Computed values

With r2SCAN, we obtain for Cu$_2$CdGeTe$_4$ in I$\bar{4}$2m, no. 121 an average volume per atom of 28.7 Å³ per atom.
Calculations on Na$_2$CdSnS$_4$ in I$\bar{4}$, no. 82 with PBEsol yield a low-frequency dielectric constant of 7.8.
With LDA, we obtain for MgSc$_2$O$_4$ in Cmcm, no. 63 a calculated E$_g$ of 2.77 eV.
With MACE-MPA-0 (machine-learned potential), we obtain for Bi3SbGe2O10 in P1 an average volume per atom of 15.3 Å³ per atom.
With r2SCAN, we obtain for Hf2AgCu in P4mm a calculated density of 12.18 g/cm3, a mean nearest-neighbour distance of 2.791 Å, a unit-cell edge length a of 3.339 Å, a lattice constant c of 6.464 Å and a mean Hf-site bond distance (CN = 14) of 3.096 Å.
With HSE06, we obtain for delafossite YCuO$_2$ in R$\bar{3}$m, no. 166 a calculated E$_g$ of 3.96 eV. As measured, YCuO2 (phase not stated) has an optical gap of 3.5 eV.
Calculations on CaP$_3$ in C2/m, no. 12 with PBEsol yield a frequency of the lowest Γ-point optical mode (negative values denote imaginary frequencies) of 56.48 1/cm.
Calculations on Li$_2$PbGeS$_4$ in I$\bar{4}$2m, no. 121 with PET-OMat-S (machine-learned potential) yield a highest zone-center phonon frequency of the computed cell of 373.9 1/cm.
With PBEsol, we obtain for RbBiS$_2$ in R3m, no. 160 (remark: without LO-TO splitting) a highest phonon wavenumber at q = 0 (without LO–TO splitting) of 250 1/cm.
With HISS, we obtain for MgCd2Zn2O5 in R3m an elastic modulus C$_{13}$ of 91.64 GPa, an elastic modulus C$_{33}$ of 246.6 GPa, an elastic modulus C$_{44}$ of 26.99 GPa, an isotropic Poisson ratio (VRH) of 0.374, a longitudinal sound velocity v$_l$ (polycrystalline) of 5.544 km/s and a v$_t$ (polycrystal) of 2.490 km/s.
With PBEsol, we obtain for Mg$_3$YCu$_4$ in P4/mmm, no. 123 a ΔH$_f$ of -0.07 eV per atom.
With r2SCAN, we obtain for A15 Mo3Sn in Pm-3n a highest zone-center phonon frequency of the computed cell of 243.2 1/cm, an isotropic Poisson ratio (VRH) of 0.292, a longitudinal sound velocity v$_l$ (polycrystalline) of 6.104 km/s, a v$_t$ (polycrystal) of 3.309 km/s and a θ$_D$ from elastic constants of 431.1 K.
Calculations on SnZn$_4$Se$_5$ in I$\bar{4}$, no. 82 with PBEsol yield an orientationally averaged effective hole mass (harmonic average) of 0.855 m0, a modulus of rigidity (Hill average) of 6.87 GPa, an E$_{VRH}$ of 19.80 GPa, an elastic modulus C$_{11}$ of 64.63 GPa and an elastic modulus C$_{12}$ of 50.80 GPa.
Calculations on B$_3$N$_2$P in Imm2, no. 44 (biaxial ε$_∥$ = +2.4%, (100) plane) with BLYP yield a calculated minimum vertical band gap of 1.163 eV.
With PBEsol, we obtain for Sr$_2$PtZn in R3m, no. 160 a ρ(300 K) of 17.3 uOhm cm.
Calculations on Au$_3$BiS$_4$ in I$\bar{4}$2m, no. 121 with r2SCAN yield a ΔH$_f$ of 0.05 eV per atom.
Calculations on ordered PbS$_{0.125}$Se$_{0.75}$Te$_{0.125}$ in Cmmm, no. 65 with r2SCAN yield an average volume per atom of 29.7 Å³ per atom.
Calculations on RhAsSe in Pca2$_1$, no. 29 with PET-MAD-S 1.6 (machine-learned potential) yield a modulus of rigidity (Hill average) of 83.79 GPa, an E$_{VRH}$ of 208.3 GPa, an isotropic Poisson ratio (VRH) of 0.243, a longitudinal sound velocity v$_l$ (polycrystalline) of 5.543 km/s, a v$_t$ (polycrystal) of 3.231 km/s and a θ$_D$ from elastic constants of 409.4 K.
With HSE06, we obtain for Ga$_2$In$_4$N$_3$As$_3$ in Pmm2, no. 25 a calculated E$_g$ of 0.00 eV.
With PBEsol, we obtain for HfPd2Al in P63/mmc an average volume per atom of 16.5 Å³ per atom.
Calculations on Ti2TaAl3 in Cmmm with PET-OMAD-S (machine-learned potential) yield a frequency of the lowest Γ-point optical mode (negative values denote imaginary frequencies) of 182.1 1/cm.
Calculations on CaMg2H6 in P4/mmm (+2.4% biaxial strain in the (110) plane, other dimensions held) with r2SCAN yield a mean nearest-neighbour distance of 1.989 Å, a distance from hydrogen to the closest atom in its first coordination shell of 1.849 Å and a longest H bond length in the first coordination shell of 2.138 Å.
With r2SCAN, we obtain for Mg$_4$HfGe$_3$O$_{12}$ in P$\bar{1}$, no. 2 a bulk modulus B of 204 GPa.
With r2SCAN, we obtain for Pt$_6$CdAg$_3$ in Pm, no. 6 (biaxial ε$_∥$ = +1.5%, (010) plane) (remark: without LO-TO splitting) a highest phonon wavenumber at q = 0 (without LO–TO splitting) of 197 1/cm.